Q: What does DFT (r2SCAN) give for NiPtCu$_{5}$W (I4mm, #107) (remark: doubtful: it includes the strain energy of another functional's geometry)?
A: The energy of mixing from WPt6Ni and WCu6Ni in the P4/mmm structure is -12.69 meV/atom.